Calculated properties

a mean-field microkinetic model on RPBE//rev-vdW-DF2 (worse than guessing on published processes) run on Ir(cod)Cp/purge/NH3/purge cycle for thermal ALD of Ir on Ir(100), doses: 10 Pa for 2 s then 100 Pa for 10 s, with 5 s purges, cod: 1,5-cyclooctadiene (remark: this model missed its lab check; the model has no sink for the precursor's carbon, so any that stays limits growth; no growth of Ir, with solid C favoured; that may be false, as this functional puts deposition too far uphill) finished: net Ir growth per cycle at 200 °C = 0.00 atoms/nm², net Ir growth per cycle at 300 °C = 0.00 atoms/nm², net Ir growth per cycle at 400 °C = 0.0063 atoms/nm²